DFT results

| compound | space group | system | theory | remark | result |
|---|---|---|---|---|---|
| orthorhombic PbZrO3 | Amm2 | (001)-plane biaxial strain: +0.8% | CHGNet 0.3.0+D3(BJ) (machine-learned potential) | - | energy relative to the unstrained structure 1.113 meV per atom; average in-plane stress (σxx + σyy)/2 (tensile > 0) 1.495 GPa |
| defect chalcopyrite CdGa2Te4 | I-4 | +1.5% uniaxial strain parallel to [001] | GGA-PBEsol | - | energy relative to the unstrained structure 0.612 meV per atom; applied uniaxial stress (σ > 0 for tension) 0.439 GPa |
| tetragonal ordered Cd0.5Zn0.5Te | P-4m2 | - | MACE-MPA-0+D3(BJ) (machine-learned potential) | - | min. optical phonon freq. at Γ (imag. as negative) 34.78 cm⁻¹ |
| rhombohedral HfTa | R-3m | with the lattice vectors of TiTa | GGA-PBEsol | - | mean nearest-neighbour distance 2.908 Å; mean distance between the hafnium site and the 12 closest atoms 2.912 Å |
| rhombohedral Rb4Fe3HgF12 | R-3m | - | PBE+U | - | volume per atom 17.6 A^3/atom |
| monoclinic CsSbSe2 | P2/c | - | PET-MAD-S 1.6 (machine-learned potential) | - | formation energy from the elements -0.83 eV atom⁻¹ |
| cubic Ga4As3N | P-43m | - | GFN1-xTB (tight binding) | - | empirically estimated Vickers hardness 4.893 GPa; aggregate compressional wave velocity VP 4.561 km/s; aggregate shear-wave velocity VS 2.508 km/s; elastic Debye temperature θD 302.4 K |
| orthorhombic ordered Sn0.5Si0.5O2 | Cmmm | - | CHGNet 0.3.0 (machine-learned potential) | - | GH 84.70 GPa; VRH-averaged elastic modulus E 224.3 GPa; Voigt-Reuss-Hill Poisson ratio ν_VRH 0.324; aggregate compressional wave velocity VP 7.528 km/s; aggregate shear-wave velocity VS 3.839 km/s; elastic Debye temperature θD 591.5 K |
| monoclinic Hg3S2Te | C2 | +3.6% biaxial strain in (100), no Poisson relaxation | HSE | - | calculated minimum direct band gap 1.396 eV |
| InGaScAlO6 | Cm | -1.5% uniaxial strain along [010] | PET-OMat-S (machine-learned potential) | - | volume per atom 11.7 A^3/atom |
| AlBN2 | P3m1 | - | PET-MAD-S 1.6 (machine-learned potential) | - | volume per atom 8.2 A^3/atom |
| AgInO2 | P4mm | - | PBE+D3(BJ) | doubtful | N(E) within ~0.2 eV of EF 0.338 states/eV per atom; average vF 1.916 10⁵ m/s |